| Crystal | Symmetry | System | Functional | Result |
|---|---|---|---|---|
| rhombohedral Nb8Na3K3P5O35 | R32 | F dopant on an O site (site 6 of 7), substituted fraction x = 1/35 | PBEsol | DOS within ~0.4 eV of E_F 0.171 states/eV per atom |
| monoclinic AlRbS2 | C2 | neutral S vacancy (4-fold site), cell size N_atoms = 32 | PBEsol | calculated maximum bandgap in the neighbourhood of the Fermi energy 2.299 eV; calculated E_LUMO − E_HOMO 2.299 eV |
| cubic GaCoRuZr | F-43m | - | PBEsol | bulk modulus K 200 GPa |
| trigonal boron monoselenide | P-3m1 | isolated sheet, 2-layer | rVV10 | calculated VBM–CBM gap 2.34 eV |
| Zr3PtNiAuZn3 | P3 | neutral Au-on-Zn antisite, 27-atom cell, from the pure elements | r2SCAN | energy of formation -0.03 eV |
| tetragonal Ni2PdFeMn2 | P4mm | (110) facet, d_slab = 3.9 Å | PBEsol+DMFT | largest lasting magnetic moment of any d shell in the paramagnetic regime 4.057 Bohr magnetons; maximum equal-time d-shell moment 4.121 Bohr magnetons |
| monoclinic Ga8Ni4Ca | C2/m | neutral Ga vacancy (14-fold site), cell size N_atoms = 26 | PBEsol | DOS within ~0.4 eV of E_F 0.416 states/eV per atom |
| In5Ga2Sb7 | F222 | Hg substituting for In (site 3 of 3), 1 in 15 | PBEsol | ΔE_sub 0.09 eV |